{"formula": "germanium (Ge)", "case": "nitrogen-fluorine pair (N_Ge–F_i), at the measured lattice, charge 0, atom: F with 1 Ge at 1.80 Å, part of the defect", "xc": "DFT-r2SCAN", "net Bader charge on F in the ground state [e]": -0.75}
{"formula": "zinc-blende Ge0.5Si0.5", "case": "yttrium incorporated on the silicon sublattice (YSi), ordered structure, charge state +1, off-center Y", "xc": "DFT-r2SCAN", "remark": "rough, as its electronic state depends on the k-points; sensitive to a small gap between the defect's levels", "on-site IFC of Y (softest axis) [eV/Å²]": 4.2, "intermediate principal value of the onsite force-constant tensor Φii of the yttrium atom [eV/Å²]": 6.9, "on-site force constant of Y along the stiffest direction [eV/Å²]": 13.9}
{"formula": "aluminium (Al)", "sg": "Fm-3m", "case": "uniaxial strain εzz, z ⊥ (111), εxx = εyy = εxy = 0", "xc": "DFT-r2SCAN", "remark": "past the first instability in r2SCAN", "in-plane normal stress in the [1-10] direction at the highest stress (tensile positive, compressive negative) [GPa]": 6.30, "tension-positive in-plane direct stress at right angles to [1-10] at the highest stress reached [GPa]": 6.30, "smallest aluminum–aluminum separation at maximum stress between atoms that were neighbours at zero strain [Å]": 2.82, "largest separation of initially neighboring aluminum atoms at the highest stress reached [Å]": 3.23}
{"formula": "gas-phase reaction SiH3(OtBu) → SiH3 + OtBu", "xc": "a collision-limit estimate on ωB97M(2)//PBE0-D3(BJ)", "remark": "not checked against measurements", "upper bound on log10(k∞/s⁻¹) at 200 °C": -33.0, "upper bound on log10(k∞/s⁻¹) at 300 °C": -24.0, "upper bound on log10(k∞/s⁻¹) at 400 °C": -17.6}
{"formula": "the gas-phase reaction Zr(NMe2)3(StBu) → Zr(NMe2)3(SH) + Me2C=CH2", "xc": "r2SCAN-D4//PBE0-D3(BJ)", "remark": "not checked against measurements", "reaction enthalpy change, ΔH_rxn (298 K) [kJ/mol]": 62.6}
{"formula": "CH2CH2I(ads) → CH2ICH(ads) + H(ads) on the W(110) surface", "xc": "harmonic transition-state theory on optB88-vdW//rev-vdW-DF2", "remark": "the same calculation in rev-vdW-DF2 missed its lab check on barriers; the path may rise further; only an estimate, as no saddle converged", "base-10 logarithm of the forward reaction rate constant in s⁻¹ at 200 °C": 12.6, "base-10 logarithm of the forward reaction rate constant in s⁻¹ at 300 °C": 12.8, "base-10 logarithm of the forward reaction rate constant in s⁻¹ at 400 °C": 12.9, "log10 of the reverse reaction rate per site in s⁻¹ at unit coverages and 300 °C": 9.6}
{"formula": "SrRuO3/t-KNbO3 (P4mm)/SrRuO3 (001) junction with SrO-terminated electrodes at zero bias (short circuit)", "case": "NbO2-terminated film of 17 cation planes, cubic perovskite SrRuO3 electrodes coherently strained to the film, sharp interfaces, monodomain", "xc": "RPBE on r2SCAN+rVV10 geometries", "remark": "the same calculation in r2SCAN+rVV10 missed its lab check; carriers spilled into the film in r2SCAN+rVV10, so barriers and fields reflect a pinned band edge, not the interface; includes any change in the interface's bonding", "ΔφBn on switching P from pointing toward the electrode to pointing away from it [eV]": 0.55}
{"formula": "Zn at the coincidence interface of Cu(111) with cubic (3C) SiC(111) terminated by Si", "case": "one solute atom per 0.72 nm², with SiC strained -1.4% and -1.4% to fit a 13:9 surface-cell match at 13.9° rotation", "xc": "RPBE", "remark": "the same calculation in r2SCAN missed its lab check; an idealized interface, with no sites tried inside the SiC; the conductor would break within itself first; includes a transfer of charge that parted faces wouldn't have", "Δ(2γ_int) per solute atom in the Rice-Wang model, solute on the SiC fracture surface (negative = embrittling) [eV]": -0.80}